Crystal, System, Theory, Remark, Saddle-point energy relative to the isolated reactants [eV], "ETS − EIS, with the adsorbed state as initial state (IS) [eV]"
clean (0001) facet of Ru, "reaction [C4H9S]* + Hf(OtBu)4 → OtBu* + [C4H9S]Hf(OtBu)3 (Hf(OtBu)4 = tetrakis(tert-butoxo)hafnium) at a full inhibitor layer of butanethiol (bound by BuSH → C4H9S* + ½ H2; 5.7 per nm²), 1.57 nm² cell", optB88-vdW//r²SCAN+rVV10, "not checked against measurements; a surface atom is drawn up, over an unknown barrier; an inhibitor lifts off the surface, over an unknown barrier; from a constrained structure, not a true saddle", 6.84, 7.92